We ran MACE-MPA-0 (machine-learned potential) on AlGaCO in R3m (at 5 GPa) and found that its volume per atom is 12 Å3/atom.

When Co2Al3 in R-3m, #166 is calculated with PET-OMat-S (machine-learned potential), the elastic tensor component C44 is 56.51 GPa, the Poisson's ratio (Voigt–Reuss–Hill average) is 0.302, the polycrystalline P-wave velocity is 6.339 km/s, the transverse acoustic velocity vT in polycrystalline form is 3.375 km/s and the θD from the mean sound velocity is 476.0 K.

We ran PET-OMat-S (machine-learned potential) on TaCu in R-3m, #166 and found that its elastic tensor component C44 is 50.49 GPa.

When KMo2AgC2 in P-6m2, #187 (+1.5% uniaxial strain along [0001]) is calculated with DFT-PBE, the calculated energy gap is 0.0 eV.